DFT results

HSE06 run on HfTe2 (Pa-3, #205) finished: calculated VBM–CBM gap = 0.00 eV
PBE run on W2MoTaN4 (P3m1), -3.6% uniaxial strain along [1-100], other dimensions held finished: calculated VBM–CBM gap = 0.00 eV
LDA run on SiGe (Pmm2) finished: calculated VBM–CBM gap = 0.33 eV [expt.: Si0.5Ge0.5 (alloy, amorphous): optical gap = 1.45 eV (film, hydrogenated a-Si,Ge:H, about 50 at.% Ge, glow discharge, Tauc plot)]
HSE06@PBE run on Al2Ga3P5 (Cm, #8), uniaxial strain ε = -2% along [100] finished: calculated VBM–CBM gap = 2.03 eV
HSE06@PBE run on LuCsS2 (R-3m, #166) finished: calculated VBM–CBM gap = 3.14 eV
PBE run on TiCaO3 (P4mm, #99) finished: calculated VBM–CBM gap = 2.25 eV [expt.: TiCaO3 (perovskite, Pnma): band gap = 3.5 eV (approximate)]
WC run on Al2GaAs3 (P3m1, #156) finished: calculated VBM–CBM gap = 1.01 eV
PBE0@PBE run on AlGaLi2O4 (C2/m, #12), biaxial ε_∥ = +2%, (001) plane finished: calculated VBM–CBM gap = 6.82 eV